First-principles data

* gaseous c-C2H4O, name: ethylene oxide: binary-encounter-Bethe (BEB) theory on Hartree-Fock orbitals with an ωB97M-V threshold (remark: not checked against measurements) total electron-impact ionization cross section at 100 eV 6.54 Å², total electron-impact ionization cross section at 200 eV 5.38 Å², total electron-impact ionization cross section at 500 eV 3.24 Å², total electron-impact ionization cross section at 1000 eV 1.99 Å²
* β-Si3N4(0001) with 6.0 × 10¹⁴ cm⁻² OH and 6.0 × 10¹⁴ cm⁻² NH, reaction Mo(cht)(CO)3 → Mo(cht)(CO)2* + CO (Mo(cht)(CO)3 = tricarbonyl(cycloheptatriene)molybdenum), 1.50 nm² slab cell, gas phase at 10 Pa: transition-state theory on rev-vdW-DF2//r2SCAN+rVV10 (remark: this method missed its lab check on sticking probabilities; a higher saddle may lie on the way; the slab has a lower form) log10 of the net rate per site in s⁻¹, ignoring competing reactions (150 °C) -12.8, log10 of the net rate per site in s⁻¹, ignoring competing reactions (250 °C) -10.7, log10 of the net rate per site in s⁻¹, ignoring competing reactions (350 °C) -9.2, log10 of the net rate per site in s⁻¹, ignoring competing reactions (450 °C) -8.1
* amorphous In-Zn oxide (In:Zn = 5:1), In atom (bonded to 5 O; to 6 O without the defect; 2.32 Å from the defect) at an O vacancy (charge +2; the missing O was bonded to 4 In; nearest metals In at 2.1 Å, In at 2.2 Å, In at 2.3 Å, In at 2.3 Å and In at 3.4 Å): r²SCAN (remark: such values missed their lab check, which had only other elements; a learned potential made the glass; includes a lasting rearrangement of the glass) quadrupole coupling C_Q of ¹¹⁵In -222 MHz, field-gradient asymmetry η 0.77
* the gas-phase dissociative ionization e⁻ + GeF4(PH3) → GeF4⁺ + PH3 + 2 e⁻: ωB97M-V//ωB97X-D3(BJ) (remark: not checked against measurements) thermochemical threshold energy at 0 K 14.76 eV